DFT results

Compound & Symmetry & System & Method & Remark & Result \\
\hline
La2BiO2 & I4/mmm & Na substituting for Bi, 1 in 5 & r2SCAN+D3(BJ)+SOC & - & near-Fermi-level density of states (DOS, window half-width ≈ 0.4 eV) 0.186 states/eV per atom \\
LaRh$_2$CoB & P4/mmm, tetragonal & - & HSE06 & - & near-Fermi-level density of states (DOS, window half-width ≈ 0.4 eV) 0.238 states/eV per atom; electron spin polarization in an energy window around E$_F$ -33.14 %; largest atomic spin magnetic moment 1.632 μB \\
cubic palladium diselenide & - & $\mathrm{Bi_{Pd}}$ defect, 1 in 8 & PBEsol & - & near-Fermi-level density of states (DOS, window half-width ≈ 0.4 eV) 0.532 states/eV per atom \\
Ba$_2$Mg$_3$Al & R$\bar{3}$m, rhombohedral & neutral $\mathrm{Mg_{Ba}}$ defect, 24-atom cell & LAK & - & near-Fermi-level density of states (DOS, window half-width ≈ 0.4 eV) 0.680 states/eV per atom \\
RhPd$_3$Te$_6$ & R3, rhombohedral & $\mathrm{In_{Pd}}$ defect (site 2 of 3), 1 in 12 & PBEsol & doubtful & near-Fermi-level density of states (DOS, window half-width ≈ 0.4 eV) 0.506 states/eV per atom \\
Au$_6$AgSn$_5$ & Pm, monoclinic & neutral $\mathrm{V_{Sn}}$ defect (site 5 of 5), 24-atom cell & LDA & - & near-Fermi-level density of states (DOS, window half-width ≈ 0.4 eV) 0.383 states/eV per atom \\
Hf$_3$Ta$_2$C$_5$ & C2/m, monoclinic & neutral $\mathrm{V_{C}}$ defect (site 2 of 3), 30-atom cell & r2SCAN+D3(BJ)-ATM & - & near-Fermi-level density of states (DOS, window half-width ≈ 0.4 eV) 0.230 states/eV per atom \\
Ba2CuO3 & Immm & Be substituting for Cu, 1 in 5 & HISS & doubtful: a missing or small moment may come from starting with too little spin, or none & near-Fermi-level density of states (DOS, window half-width ≈ 0.4 eV) 0.001 states/eV per atom \\
Ta$_2$Ge & I4/mcm, tetragonal & $\mathrm{Sn_{Ge}}$ defect, 12.5% Sn & r²SCAN & - & near-Fermi-level density of states (DOS, window half-width ≈ 0.4 eV) 0.571 states/eV per atom \\
Li$_4$Pt$_3$Si & R32, rhombohedral & - & MS0 & - & near-Fermi-level density of states (DOS, window half-width ≈ 0.4 eV) 0.245 states/eV per atom \\
1T-platinum diselenide & - & $\mathrm{Sn_{Se}}$ defect, 1 in 18 & r²SCAN & - & near-Fermi-level density of states (DOS, window half-width ≈ 0.4 eV) 0.171 states/eV per atom \\
AgCu$_2$O$_4$ & C2/c, monoclinic & $\mathrm{F_{O}}$ defect, 1 in 16 & r2SCAN+D4 & - & near-Fermi-level density of states (DOS, window half-width ≈ 0.4 eV) 0.412 states/eV per atom \\
HfCoSi & Pnma & Nb substituting for Hf, 1 in 8 & HSE06 & - & near-Fermi-level density of states (DOS, window half-width ≈ 0.4 eV) 0.451 states/eV per atom \\
Mg$_3$Rh$_3$Ge & R$\bar{3}$m, rhombohedral & $\mathrm{In_{Mg}}$ defect, 1 in 12 & r²SCAN & - & near-Fermi-level density of states (DOS, window half-width ≈ 0.4 eV) 0.248 states/eV per atom \\
Cr3C2 & Cmcm & Co substituting for Cr (site 1 of 2), 1 in 18 & r²SCAN & - & near-Fermi-level density of states (DOS, window half-width ≈ 0.4 eV) 0.741 states/eV per atom \\
La438 & I4/mmm, tetragonal & - & PBEsol+U & - & near-Fermi-level density of states (DOS, window half-width ≈ 0.4 eV) 0.250 states/eV per atom \\
1T-silicon ditelluride & - & - & PBEsol & - & near-Fermi-level density of states (DOS, window half-width ≈ 0.4 eV) 0.468 states/eV per atom \\
Pd$_3$Ag$_2$Sn & P2/m, monoclinic & $\mathrm{Zn_{Pd}}$ defect (next to 6 Ag, 4 Pd and 2 Sn), 1 in 12 & r²SCAN & - & near-Fermi-level density of states (DOS, window half-width ≈ 0.4 eV) 0.336 states/eV per atom \\
NiAs-type aluminum phosphide & P6$_3$/mmc, hexagonal & $\mathrm{Sb_{P}}$ defect, 1 in 18 & PBEsol & - & near-Fermi-level density of states (DOS, window half-width ≈ 0.4 eV) 0.186 states/eV per atom \\
niobium disulfide & - & $\mathrm{P_{S}}$ defect in a sheet, 1 in 24 & GFN1-xTB (tight binding) & - & near-Fermi-level density of states (DOS, window half-width ≈ 0.4 eV) 0.760 states/eV per atom \\
LaScP & I4/mmm & - & HSE06 & - & near-Fermi-level density of states (DOS, window half-width ≈ 0.4 eV) 0.844 states/eV per atom; G$_H$ 41.89 GPa; Young's modulus (Voigt–Reuss–Hill average) 106.6 GPa; C11 133.0 GPa; C12 58.25 GPa; C13 46.23 GPa \\
Ti$_2$WNb$_2$C$_5$ & R3m, rhombohedral & neutral $\mathrm{V_{Ti}}$ defect (site 2 of 2), 40-atom cell & r²SCAN & - & near-Fermi-level density of states (DOS, window half-width ≈ 0.4 eV) 0.287 states/eV per atom \\
CaY3Ni8 & Cm & - & LDA & - & near-Fermi-level density of states (DOS, window half-width ≈ 0.4 eV) 0.801 states/eV per atom \\
Ti$_2$Ni$_2$Ga & P4/mbm, tetragonal & neutral $\mathrm{V_{Ni}}$ defect, 30-atom cell & AM05 & - & near-Fermi-level density of states (DOS, window half-width ≈ 0.4 eV) 0.761 states/eV per atom \\
ZrGa$_2$Al$_3$ & C2/c, monoclinic & - & r²SCAN & - & near-Fermi-level density of states (DOS, window half-width ≈ 0.4 eV) 0.323 states/eV per atom \\
Sc$_6$Si$_2$Te$_3$Se & P$\bar{1}$, triclinic & neutral $\mathrm{Te_{Sc}}$ defect (next to 1 Se, 2 Si and 3 Te), 36-atom cell & HSE06 & - & near-Fermi-level density of states (DOS, window half-width ≈ 0.4 eV) 0.283 states/eV per atom \\
Pt$_9$In$_2$Bi & P4/mmm, tetragonal & $\mathrm{Sb_{Bi}}$ defect, 1 in 4 & r2SCAN-L & - & near-Fermi-level density of states (DOS, window half-width ≈ 0.4 eV) 0.511 states/eV per atom \\
Hf2Ta2C3N & Pmmm & neutral Ta-on-Hf antisite (next to 4 C and 2 N), 32-atom cell & PBEsol & - & near-Fermi-level density of states (DOS, window half-width ≈ 0.4 eV) 0.268 states/eV per atom \\
Hf$_4$Co$_7$Ge$_6$ & Im$\bar{3}$m, cubic & $\mathrm{Pt_{Ge}}$ defect, 1 in 12 & PBEsol & - & near-Fermi-level density of states (DOS, window half-width ≈ 0.4 eV) 0.501 states/eV per atom \\
Pt5S4Se3Te3 & P1 & - & r²SCAN & - & near-Fermi-level density of states (DOS, window half-width ≈ 0.4 eV) 0.225 states/eV per atom \\
LaYb$_3$S$_6$ & P2$_1$/m, monoclinic & $\mathrm{Cl_{S}}$ defect (site 1 of 6), 1 in 24 & PBEsol & - & near-Fermi-level density of states (DOS, window half-width ≈ 0.4 eV) 3.708 states/eV per atom \\
Sr4CaZn & P4/mmm & - & HISS & - & near-Fermi-level density of states (DOS, window half-width ≈ 0.4 eV) 0.901 states/eV per atom \\